Computed values

CaMg2Au2In2 [R-3m, No. 166] by r²SCAN → states at Fermi level with spin-orbit coupling 0.36 per eV per atom